DFT results

When the (100) surface of BaAg2Bi2 (P4/nmm) (9.9 Å film) is calculated with DFT-r2SCAN, the work function is 3.9 eV.
When W substituting for Ta in HfTa2Nb2C5 (R-3m) (1 in 8) is calculated with mBEEF (remark: doubtful: it includes the strain energy of another functional's geometry), the substitution energy is 1.8 eV.
When a Se-on-P substitution (site 2 of 2) in Ga4NP2As (Cm, #8) (1 in 8) is calculated with MACE-MPA-0 (machine-learned potential), the substitution energy is -0.1 eV.
When ordered W1.5Mo1.5Al (Pmm2, #25) is calculated with DFT-r2SCAN, the bulk modulus is 253 GPa.
When an Ag-on-Cu substitution in IrCuIn4 (Fmmm, #69) (1 in 4) is calculated with PET-OMat-S (machine-learned potential), the substitution energy is 0.0 eV.
When a neutral Ti vacancy (site 3 of 3) in HfTi3C2Si2 (Pm) (32-atom cell) is calculated with DFT-r2SCAN, the density of states within about 0.4 eV of the Fermi level is 0.413 states/eV per atom.
We ran DFT-r2SCAN on Sr2Pd6Ga (C2/m, #12) and found that its density is 8.519 g/cm³, its mean distance to the nearest neighbour is 2.634 Å, its lattice constant a is 9.975 Å, its lattice constant b is 5.788 Å, its lattice constant c is 6.180 Å and its β of the conventional cell is 105.1 °.
When Ag8In4B4PSe15 (P1, #1) is calculated with DFT-PBEsol, the calculated widest gap near the Fermi level is 0.419 eV and the calculated gap between filled and empty levels is 0.000 eV.